DFT results

Q: What does r²SCAN on r²SCAN+rVV10 geometries give for a surface W atom (bonded to 10 W, and to C and Ru of the adsorbate; 0.1 Å above the adsorbate-free surface's top heavy atom) beside intact adsorbed RuCp2 on uncovered (110) face of tungsten (coverage 0.88 per nm²) (remark: partly dissociated, with a bond stretched by over 18%)?
A: The Bader charge on W in the ground state is 0.16 e and the Q_Bader of W (final state, incl. core-hole charge) is -0.42 e.